DFT results

Within WC, a (010)-oriented film of lead(II) carbonate (about 8 Å thick, with S for the outermost O) is found to have an ionization energy of 5.62 eV.
a barium carbonate(001) slab (Pnma) (13.3 Å film) was studied in DFT-LDA, where its ionization energy equals 4.40 eV.